Simulation summary

We ran PBEsol on rescaled r2SCAN geometries on an unsupported Ø 0.64 nm nanowire with [110] axial orientation, made of AlSc (Pm-3m) (8 atoms per repeat, as Al4Sc4, 300 K, current along the wire) (remark: not checked against measurements) and found that its conductance in the ballistic limit is 4.46 G₀, its ballistic conductance per unit cross-sectional area is 1.09 ×10¹⁵ S/m², its ballistic conductance per area normalized to the bulk value is 2.86, its conductivity relative to bulk at the same constant relaxation time is 2.38 and its majority-spin fraction of the ballistic conductance is 44 %. When an O atom (neighbours In at 2.05 Å (which has 4 O), In at 2.16 Å (6 O), In at 2.38 Å (6 O), In at 2.41 Å (6 O); 1.82 Å from the defect) at an O vacancy (charge +2; the missing O was bonded to 3 In; nearest metals In at 2.2 Å, In at 2.4 Å, In at 2.6 Å, In at 3.2 Å and Zn at 3.3 Å) in a-InZnO (In:Zn = 2:1) (1 eV broadening, energy scale calibrated to ZnO's measured peak) is calculated with r2SCAN with a full core hole (remark: not checked against measurements; a learned potential made the glass), the O K-edge XANES peak height (absolute cross section, peak 1 of 2) is 1.17 Mb and the σ<sub>peak</sub> (O K-edge, 2nd of 2 peaks) is 0.60 Mb. When Sr on Zr's site next to Ta on Zr's site in monoclinic ZrO2 (P21/c) (charge 0, spin 1/2, about C1 symmetry, nucleus: Zr with 7 O at 2.04 to 2.24 Å, 3.13 Å from the atom with the most spin) is calculated with DD-PBE0 on HSE06 geometries (remark: this charge is never the stable one), the C<sub>Q</sub>(⁹¹Zr) is -23.9 MHz and the Voronoi atomic spin population ρ is -0.004 electrons. When a Ga atom (bonded to 4 O; to 5 O without the defect; 2.86 Å from the defect) at an O vacancy with one H 3.9 Å away (charge -1; as H on metal; the missing O was bonded to 2 Ga and 2 Zn; the metals nearest to the vacant site are Ga at 1.4 Å, Ga at 1.7 Å, Ga at 2.1 Å, Ga at 3.0 Å and Ga at 3.6 Å) in a-GaZnO (Ga:Zn = 5:1) is calculated with r²SCAN (remark: not checked against measurements; a learned potential made the glass; metals trap two of the electrons; without the cell's charged background, about 0.2 eV higher per unit of positive charge; with the core hole its sign may differ), the initial-state Ga 1s core-level binding energy shift relative to the Ga average in the defect-free film is -0.43 eV and the initial-state chemical shift of the Ga 1s XPS binding energy from the same atom's defect-free value is -0.04 eV.